Relaxed structures from a DFT study of interstitial Na near the interface of amorphous HfO2 on amorphous In3GaZn2O8

They can include metastable forms and reference structures, such as a clean host or a free molecule. Learned potentials proposed many of the starting structures, and made any amorphous part.

A periodic cell (Ga20Hf80In60NaO320Zn40, charge +1), relaxed in HSE06:
521
Lattice="11 11 0 -11 11 0 0 0 26.6804" pbc="T T T"
In 1.646 9.282 0.249
O 4.38 5.819 0.318
In -9.258 9.275 0.275
O 4.341 16.794 0.312
O -5.945 11.011 0.515
Na -3.998 17.924 0.522
O 4.986 11.151 0.553
O -7.529 8.288 0.714
O 3.374 8.27 0.696
Ga 0.813 15.089 0.738
Ga 0.807 4.075 0.757
O -0.502 5.399 0.921
O -0.507 16.464 0.892
In -1.35 1.821 0.975
In -1.379 12.822 0.96
O 0.366 7.805 1.128
Zn -5.915 12.855 1.126
Zn 4.982 12.986 1.127
O 0.324 18.837 1.16
O -3.975 5.301 1.433
Zn -4.113 7.376 1.418
O -3.872 15.958 1.371
O -3.591 9.694 1.475
O 7.499 9.683 1.458
O -2.167 7.353 1.566
In -1.409 9.387 1.802
In 4.703 9.549 1.824
In -1.264 20.407 1.781
O 0.601 2.599 1.927
O 1.939 5.073 1.947
O 0.671 10.227 1.911
O 0.566 13.619 1.894
O 1.934 16.075 1.941
O 0.753 21.242 1.898
In -6.132 9.519 1.965
In -9.073 11.97 1.953
In 1.843 11.969 2.01
In 3.643 6.531 2.084
In 3.659 17.527 2.095
Zn 7.194 11.481 2.186
O -2.233 18.437 2.217
In -2.111 5.27 2.359
Ga 0.717 6.464 2.392
Zn -3.779 11.379 2.417
In -2.121 16.241 2.378
Ga 0.726 17.457 2.398
O -1.771 11.403 2.483
O 9.239 11.398 2.487
O -7.427 13.174 2.451
O 3.519 13.169 2.47
Zn -5.059 15.077 2.518
Zn 5.951 15.156 2.493
O -4.605 13.208 2.599
O 6.4 13.297 2.552
O -1.841 3.202 2.778
O -5.627 7.623 2.757
O 5.274 7.704 2.838
Zn 7.12 8.32 2.775
O -1.828 14.183 2.812
O -7.863 10.427 2.93
O 3.076 10.421 2.929
O 2.104 18.378 3.235
Zn 3.005 3.837 3.27
O 2.106 7.354 3.256
Zn 3.013 14.836 3.302
O 4.606 5.053 3.438
O 5.786 10.644 3.473
O 4.589 16.054 3.453
O -5.242 10.659 3.6
O -0.517 5.979 3.654
In 1.504 9.238 3.696
O -0.429 16.809 3.668
In 1.571 20.276 3.73
Zn 4.237 11.821 3.826
O -0.766 9.105 3.893
Zn -6.76 11.861 3.867
O -0.652 20.132 3.925
In -0.01 3.347 4.02
Zn -3.223 13.448 4.011
Zn 7.752 13.433 3.989
In -0.007 14.427 4.024
O -3.122 5.62 4.242
O 0.652 1.286 4.322
O 0.663 12.313 4.28
O -3.104 16.639 4.287
In -1.056 11.141 4.519
In 9.924 11.127 4.534
In -1.7 18.352 4.569
In 5.656 6.541 4.72
In -5.259 6.591 4.676
In -1.783 7.388 4.679
O 7.253 8.176 4.729
O 1.837 4.003 4.756
O 1.861 14.973 4.803
O -3.74 8.09 4.881
O -2.997 11.678 4.958
O 7.984 11.681 4.961
In -4.377 9.922 5.373
In 6.58 10 5.353
O -7.542 12.298 5.521
O 3.475 12.285 5.487
O -1.213 3.677 5.648
O 3.769 6.888 5.701
O 1.813 9.275 5.739
O -3.953 14.11 5.712
O 7.056 14.094 5.703
O -1.215 14.673 5.672
O 3.805 17.913 5.682
O -9.161 9.294 5.781
Ga -2.927 4.658 5.862
Ga -2.917 15.662 5.887
In 1.523 12.154 6.236
In 2.561 5.232 6.255
O 4.71 9.694 6.329
In -9.486 12.09 6.268
In 2.596 16.264 6.25
O -4.701 5.516 6.356
O -6.267 9.695 6.368
O -4.695 16.547 6.381
Ga 3.306 8.465 6.528
O -0.345 11.041 6.517
O 10.621 11.014 6.537
O -1.155 18.883 6.496
O -1.12 7.913 6.557
Ga -7.66 8.464 6.556
Ga -6.758 11.394 6.939
Ga 4.227 11.396 6.926
Zn -5.506 14.579 6.916
Zn 5.495 14.589 6.89
Zn 0.287 9.172 6.974
In -3.386 12.426 6.973
In 7.611 12.429 6.984
Zn 0.257 20.142 6.955
O -3.554 10.362 7.228
O 7.419 10.354 7.212
O -5.445 12.562 7.414
O 5.547 12.556 7.401
O 3.824 4.259 7.516
O -2.202 5.301 7.459
O 0.988 5.495 7.507
O 3.824 15.252 7.514
O -2.214 16.285 7.495
O 1 16.517 7.489
In -0.448 3.952 7.678
In -0.433 14.965 7.682
O 0.838 2.234 7.92
Ga -1.861 7.032 7.949
O -8.285 11.272 7.928
O 2.701 11.275 7.904
O 0.848 13.252 7.915
Ga -1.871 18.029 7.926
O -1.926 2.301 8.084
O -1.925 13.3 8.081
Zn -4.639 6.044 8.179
Zn -4.646 17.047 8.21
O 2.799 8.102 8.259
O 2.828 19.087 8.284
In -0.698 11.572 8.567
In 10.298 11.562 8.578
O -3.472 7.546 8.745
O 7.526 7.556 8.733
O -4.681 15.076 8.824
O 6.328 15.07 8.812
O 0.453 20.735 8.847
O 0.456 9.755 8.862
Zn 1.455 6.715 8.994
Zn 1.458 17.714 8.992
In -3.979 9.649 9.105
In 7.017 9.649 9.1
O -0.603 7.011 9.297
O -0.614 18.016 9.277
Zn -5.582 12.317 9.437
Zn 5.413 12.312 9.424
Zn -8.88 12.92 9.363
Zn 2.121 12.926 9.361
In -8.415 9.771 9.538
In 2.593 9.776 9.533
In 4.291 4.46 9.572
O -5.989 10.386 9.583
O 5.001 10.38 9.575
In 4.301 15.457 9.561
O -1.975 10.036 9.746
O 9.023 10.034 9.738
O 7.283 12.244 9.718
O -3.714 12.26 9.732
In -2.99 3.354 9.761
O -0.977 4.226 9.799
O -5.734 6.403 9.834
In -2.984 14.357 9.755
O -0.967 15.227 9.798
O 5.258 6.412 9.851
O -7.027 13.447 9.892
O 3.978 13.446 9.889
O 2.646 5.654 10.258
Ga -0.515 8.794 10.265
O 2.652 16.649 10.253
Ga -0.518 19.787 10.258
O -0.584 1.186 10.526
O -0.577 12.193 10.518
O 1.309 8.036 10.715
O -8.702 11.435 10.745
O 2.306 11.44 10.739
O 1.299 19.024 10.711
Ga -1.21 5.895 10.786
Ga -1.21 16.897 10.776
In -4.004 7.041 10.994
In 6.995 7.046 11.005
In 3.763 7.177 11.145
In 3.773 18.176 11.124
O 1.64 2.957 11.189
O -3 5.255 11.17
O -4.377 9.053 11.167
O 6.628 9.062 11.163
O 1.646 13.958 11.187
O -3 16.259 11.163
O -1.849 7.652 11.331
In -2.479 11.581 11.251
In 8.511 11.573 11.25
O -1.848 18.653 11.328
O -7.448 9.136 11.543
O 3.556 9.142 11.549
Ga -5.854 10.12 11.542
Ga 5.147 10.121 11.542
In -0.399 3.019 11.582
In -0.392 14.023 11.583
O -2.496 2.693 11.771
Zn 0.75 11.375 11.848
O -2.486 13.701 11.772
Zn -10.254 11.375 11.86
In -7.453 12.912 11.925
In 3.555 12.913 11.923
O 4.037 4.066 12.103
In 2.02 4.777 12.113
O -0.212 9.683 12.091
O 4.04 15.061 12.104
In 2.026 15.779 12.108
O -0.21 20.679 12.088
O -0.136 5.223 12.173
O -5.592 11.879 12.22
O 5.417 11.875 12.218
O -0.134 16.228 12.168
O -5.605 6.743 12.545
O 5.396 6.747 12.554
In 1.307 8.318 12.791
In 1.312 19.314 12.784
Zn -2.958 4.201 12.909
Zn -2.958 15.204 12.907
O -2.957 10.694 13.018
O 8.052 10.692 13.025
In -1.893 8.795 13.084
In -1.885 19.791 13.087
O -0.178 1.518 13.163
O 2.587 6.592 13.173
O -0.174 12.512 13.157
O 2.59 17.591 13.172
Ga 4.967 5.091 13.271
Ga 4.968 16.091 13.27
O -8.391 12.006 13.566
O 2.617 12.003 13.562
O -5.804 9.857 13.672
O 5.2 9.854 13.674
O -4.614 15.095 13.799
O 6.386 15.09 13.798
O -0.312 7.487 13.864
O 1.231 14.933 13.95
O -0.309 18.485 13.863
O 1.232 3.935 13.959
Zn -5.136 8.049 13.973
Zn 5.868 8.048 13.986
O -3.278 7.742 14.1
O 7.726 7.737 14.1
Hf -4.644 11.418 14.201
Hf 6.361 11.412 14.208
Zn -7.632 10.368 14.331
Zn 3.372 10.366 14.331
O -1.813 4.603 14.421
Hf -0.033 5.58 14.377
O -1.813 15.599 14.421
Hf -0.036 16.575 14.369
Hf 1.191 2.035 14.689
O 2.227 8.767 14.659
Zn -1.207 11.742 14.703
Zn 9.788 11.742 14.703
Hf 1.195 13.033 14.679
O 2.225 19.771 14.654
O 4.314 5.301 15.007
O 4.317 16.301 15.007
O -5.793 12.93 15.096
O 5.214 12.925 15.095
Hf 3.132 6.996 15.346
Hf 3.13 17.997 15.338
O -10.506 10.963 15.399
O 0.497 10.96 15.394
O -2.925 11.464 15.377
O 8.076 11.454 15.389
Zn -2.712 6.716 15.567
Zn -2.715 17.715 15.574
O -0.556 2.451 15.667
O -6.112 7.981 15.668
O 4.889 7.978 15.678
O -0.55 13.453 15.66
O 1.482 5.918 15.827
Hf -5.178 14.902 15.771
Hf 5.823 14.898 15.769
O 1.481 16.915 15.816
O -5.129 10.775 16.185
O 5.87 10.767 16.187
O -8.53 13.385 16.232
O 2.469 13.378 16.226
O -0.995 5.955 16.259
O -7.877 10.724 16.29
O 3.126 10.718 16.29
O -0.996 16.952 16.257
Hf -1.749 3.872 16.438
O -4.041 5.446 16.387
O -3.517 13.813 16.385
O 7.484 13.809 16.391
Hf -1.745 14.865 16.441
O -4.052 16.454 16.395
Hf -9.625 9.744 16.672
Hf 1.375 9.74 16.668
Hf -6.656 12.219 16.844
Hf 4.346 12.214 16.843
O -3.362 7.941 17.06
O 7.64 7.941 17.068
Hf -5.187 8.939 17.192
Hf 5.811 8.938 17.203
O 2.492 7.83 17.273
Hf -3.218 11.923 17.305
Hf 7.784 11.922 17.316
O 4.669 14.396 17.342
O 2.486 18.832 17.261
O -0.2 8.297 17.379
O -6.324 14.402 17.35
O -0.204 19.298 17.378
O 0.138 4.121 17.601
Hf 0.646 6.425 17.648
O 0.138 15.12 17.603
Hf 0.643 17.425 17.63
O -1.533 10.692 17.654
O 9.47 10.693 17.672
Hf 2.014 3.324 17.909
Hf 2.019 14.318 17.901
O -1.752 2.084 18.25
O -2.366 4.66 18.224
O -1.746 13.091 18.222
O -2.371 15.66 18.229
Hf -3.92 6.027 18.348
Hf -1.961 8.816 18.332
O -5.054 12.281 18.326
O 5.945 12.272 18.324
Hf -1.959 19.818 18.339
O -5.688 7.397 18.425
O 5.309 7.396 18.436
Hf -3.923 17.028 18.357
O -6.5 9.903 18.522
O 4.496 9.898 18.533
O -3.778 10.031 18.517
O 7.221 10.027 18.528
O -9.71 10.681 18.477
O 1.292 10.674 18.471
O 2.186 5.187 18.718
O -7.636 12.903 18.68
O 3.367 12.896 18.675
O 2.187 16.189 18.697
O 0.898 2.144 19.128
O 0.906 13.137 19.116
Hf -0.513 0.576 19.228
Hf -0.512 11.574 19.207
O 5.983 15.815 19.337
Hf -0.945 3.683 19.433
Hf -7.374 8.155 19.38
Hf 3.618 8.152 19.386
Hf -5.76 14.007 19.445
Hf 5.246 13.997 19.439
Hf -0.949 14.685 19.431
O -5.023 15.827 19.358
O -0.309 5.881 19.511
O -2.646 7.194 19.492
O -0.305 16.894 19.502
O -2.648 18.198 19.5
O 1.518 18.735 19.748
O 1.503 7.726 19.752
O -0.99 9.501 19.988
Hf -5.101 10.709 20.02
Hf 5.896 10.699 20.036
O -0.977 20.495 20
Hf -8.498 11.691 20.084
Hf 2.498 11.686 20.078
O 6.824 13.437 20.516
O -4.163 13.467 20.502
Hf 1.534 5.788 20.639
Hf 1.542 16.782 20.606
O 3.638 17.566 20.64
O -1.165 1.95 20.71
O -2.278 4.499 20.738
O 3.627 6.575 20.664
O -8.271 9.73 20.735
O 2.712 9.723 20.742
O 4.513 12.038 20.722
O -6.477 12.056 20.723
O -1.166 12.946 20.673
O -2.266 15.524 20.755
O -5.919 9.04 20.902
O 5.068 9.037 20.919
O 0.493 3.999 21.037
O -10.354 11.199 21.003
O 0.634 11.195 20.993
O 0.49 14.996 21.027
Hf -1.696 6.341 21.131
O 4.299 14.685 21.142
Hf -1.679 17.367 21.128
Hf 0.698 9.085 21.178
O -6.689 14.703 21.171
Hf 0.72 20.09 21.174
O 7.327 10.646 21.391
O -3.683 10.65 21.383
O -8.691 12.938 21.715
O 2.302 12.922 21.715
O 0.106 6.973 21.887
O 0.132 17.997 21.873
Hf -3.519 14.507 21.987
Hf 7.491 14.483 21.995
Hf 0.327 2.159 22.073
O -2.963 7.6 22.09
Hf 0.313 13.134 22.06
O -2.941 18.625 22.102
Hf 4.398 5.508 22.229
Hf 4.412 16.488 22.202
O -4.579 5.209 22.385
O -4.58 16.233 22.435
O 2.266 5.637 22.545
O 2.28 16.621 22.504
Hf -7.078 9.162 22.584
Hf 3.873 9.165 22.588
Hf -2.796 9.512 22.644
Hf 4.151 13.149 22.648
Hf 8.219 9.535 22.666
Hf -6.845 13.164 22.656
O 1.936 8.566 22.81
O -0.781 9.396 22.781
O 1.981 19.588 22.811
O -0.768 20.408 22.805
O -2.135 5.36 23.082
O 4.224 11.047 23.121
O -6.777 11.056 23.116
O -2.105 16.395 23.108
O -4.793 13.356 23.236
O -2.05 13.605 23.202
O -2.118 2.613 23.294
O -6.22 7.382 23.261
O 4.745 7.389 23.304
O 6.194 13.368 23.266
O 4.041 15.055 23.624
O 0.588 0.674 23.727
O 4.078 4.085 23.676
O 0.604 11.669 23.722
O 0.415 3.247 23.821
Hf -3.727 6.586 23.798
Hf 1.331 6.872 23.809
O 0.465 14.226 23.805
Hf -3.673 17.595 23.817
Hf 1.409 17.873 23.754
O -2.375 10.904 24.213
O -3.721 8.649 24.258
O 7.305 8.651 24.279
O 8.619 10.909 24.287
O -7.82 12.833 24.535
Hf -1.227 15.16 24.485
Hf -1.288 4.218 24.556
Hf -3.433 12.668 24.612
O 3.212 12.824 24.567
Hf -0.493 10.248 24.668
Hf 7.525 12.729 24.685
Hf -0.481 21.249 24.69
O -7.243 9.228 24.848
O 3.638 9.238 24.823
O -0.007 16.892 24.828
O -0.068 5.911 24.914
O -4.855 11.203 24.926
O -5.24 5.822 24.991
O 6.137 11.215 24.953
O 2.824 17.315 25.03
O 5.874 5.922 25.104
O 2.79 6.315 25.062
O 0.556 8.5 25.233
O 0.631 19.495 25.241
Hf 1.163 1.897 25.26
Hf -6.865 11.145 25.255
Hf 4.122 11.126 25.275
Hf 1.184 12.881 25.274
O -2.967 14.52 25.339
O -2.969 3.52 25.497
O -2.587 6.25 25.483
Hf 4.458 7.455 25.543
O -2.513 17.403 25.541
Hf 3.782 4.387 25.621
Hf -6.499 7.411 25.577
Hf 3.834 15.361 25.584
Hf 7.318 9.92 26.042
Hf -3.714 9.909 26.087
O -0.149 0.553 26.204
O -0.418 3.111 26.217
O -1.718 9.164 26.218
O -0.172 11.573 26.183
O -0.425 14.146 26.199
Hf -0.8 18.102 26.233
O 2.131 3.521 26.275
Zn -4.26 4.698 26.309
O 2.145 14.533 26.26
Zn -4.334 15.436 26.271
O -1.673 20.099 26.253
Hf -0.987 7.121 26.359
O -5.841 14.149 26.392
O 5.259 14.221 26.386
O 5.837 8.614 26.504
O -8.61 11.326 26.506
O 2.351 11.312 26.511
O -4.952 8.31 26.561
O -3.041 12.006 26.581
O 7.941 11.972 26.666
